| crystal | space group | system | method | CBM effective mass [m₀] |
|---|---|---|---|---|
| InGaSSe | R3m | -1.5% uniaxial strain along [11-20] | r2SCAN+rVV10 | 0.16 |
| ZnCdMg2O4 | P4mm, no. 99 | - | PBE+D2 | 0.25 |
| GaAlInYO6 | R3, no. 146 | +0.5% biaxial strain in the (0001) plane | DFT (PBEsol) | 0.32 |
| Zr2SrBaO6 | Amm2, no. 38 | - | DFT (PBE) | 0.54 |